Simulation summary

| formula | symmetry | case | theory | remark | result |
|---|---|---|---|---|---|
| YNbO4 | P21/c | - | AM05 | - | hole eff. mass (directional harmonic avg.) 5.010 m_0 |
| PdPtTi$_2$ | Cmmm | - | r²SCAN | - | N(E) within ~0.2 eV of E$_F$ 1.068 states/eV per atom; average Fermi velocity 3.735 10⁵ m/s; intraband plasma frequency ω$_p$ (isotropic average) 5.748 eV; direction-averaged ρλ 6.719 10⁻¹⁶ Ω m² |
| OSe$_2$Sr$_3$ | P-3m1 | - | MS2 | - | calculated band gap E$_g$ 2.4 eV |
| Br$_4$CdCs$_2$I$_2$Mg | I4/mmm | - | HSE06 | doubtful: it includes the strain energy of another functional's geometry | ΔE$_f$ -1.5 eV atom⁻¹ |
| AuBa$_2$ | R-3m | on the lattice of Ba2Pt | HSEsol | - | calculated band gap E$_g$ 0.0 eV |
| FGaSe | P2$_1$/m | - | r²SCAN+D3(BJ) | - | mass density 4.460 g/cc; lattice constant b 3.786 angstrom |
| AlNi$_3$YZn | P2/m | - | r²SCAN+SOC | - | N(E) within ~0.2 eV of E$_F$ 0.649 states/eV per atom |
| ScGaN2 | P2/m | -1.2% biaxial strain in the (100) plane | RS-DDH | - | calculated band gap E$_g$ 2.4 eV |
| CuInSe$_3$Zr | P2$_1$/m | - | r²SCAN | - | minimum optical phonon frequency ω$_{min}$ at the Γ point (imaginary modes negative) 28.24 1/cm |
| Co$_3$Ge$_4$Ir | Pm | - | HSE06 | - | average volume per atom 13 Å3/atom |
| ordered CaS$_{0.5}$Se$_{0.5}$ | R-3m | -1.5% biaxial strain in the (0001) plane | HSE06 | - | calculated band gap E$_g$ 3.0 eV |
| MgSn$_5$ | P-62m | - | HSE06 | - | calculated band gap E$_g$ 0.0 eV |
| AgCuRb$_2$Se$_4$Zn$_2$ | C2/m | - | PBEsol | - | average volume per atom 26 Å3/atom |
| PdSrZn$_4$ | P-6m2 | - | SevenNet-l3i5 (machine-learned potential) | - | bulk modulus K 65 GPa |
| Al$_2$GaMn$_6$Si$_3$ | Immm | - | optB88-vdW | - | total magnetic moment per atom 1.0 μB per atom |
| Al$_4$CuNiRh$_6$ | I4/mmm | -1.5% biaxial strain in the (100) plane | HSE06 | - | total magnetic moment per atom 0.1 μB per atom |
| Cd6ZnTe7 | R3m | - | PET-OMat-S (machine-learned potential) | - | bulk modulus K 35 GPa |
| Bi$_2$O$_2$Se | Immm | - | LDA | - | calculated band gap E$_g$ 0.6 eV |
| Ta4AlW5 | P4/mmm | +1% biaxial strain in the (001) plane, other dimensions held | SevenNet-0 (machine-learned potential) | without LO-TO splitting | maximum zone-center phonon frequency (no LO-TO splitting) 305 1/cm |
| Lu2H2ClI3 | P3m1 | - | PET-OMat-S+D3(BJ) (machine-learned potential) | - | minimum optical phonon frequency ω$_{min}$ at the Γ point (imaginary modes negative) 15.60 1/cm |
| AlAsBSb | Pmm2 | - | PBEsol | - | ΔE$_f$ 0.2 eV atom⁻¹ |
| B$_2$Co$_2$Y | I4/mmm | - | HSE06 | doubtful: it includes the strain energy of another functional's geometry | ΔE$_f$ -0.4 eV atom⁻¹ |
| Cd₅SSeTe₃ | R3m | - | HSE06 | - | average volume per atom 32 Å3/atom |
| Cd$_2$RaSb$_2$ | P-3m1 | at 6 GPa | LDA | - | N(E) within ~0.2 eV of E$_F$ 0.028 states/eV per atom |
| chalcopyrite As$_2$MgSi | - | +5.4% shear strain between [001] and [100] | EV93 | - | ⟨ε$_∞$⟩ 9.025; long-wavelength index of refraction (isotropic average) 3.004 |
| Hg$_2$PbSSe$_2$ | P3m1 | - | r²SCAN | doubtful: the gap is so narrow that the bands may be inverted | effective mass of electrons 0.09 m_0 |
| CoCu$_2$In | P4/mmm | - | LDA | - | average Fermi velocity 4.027 10⁵ m/s |
| Cl$_6$FrPt | R-3m | - | PBEsol | - | N(E) within ~0.4 eV of E$_F$ 1.249 states/eV per atom; modulus of rigidity (Hill average) 2.71 GPa; Young's modulus E in the Hill approximation 7.58 GPa; c$_{11}$ 16.94 GPa; c$_{12}$ 10.93 GPa; c$_{13}$ 7.46 GPa |
| Ru$_2$Ti | P-6m2 | - | vdW-DF3-opt2 | - | N(E) within ~0.2 eV of E$_F$ 1.255 states/eV per atom |
| BaPd$_2$Sn$_2$ | P-1 | - | LDA | - | N(E) within ~0.4 eV of E$_F$ 0.519 states/eV per atom |
| Rb$_2$Se | Fdd2 | on the lattice of Cs2Se | r²SCAN | - | mean nearest-neighbour (NN) spacing 3.445 angstrom; mean distance d$_{avg}$ of the 8 nearest atoms from the Rb site 3.820 angstrom |
| BaCa2Br6 | P-31m | +2.4% uniaxial strain along [0001] | HSE06 | without LO-TO splitting | maximum zone-center phonon frequency (no LO-TO splitting) 207 1/cm |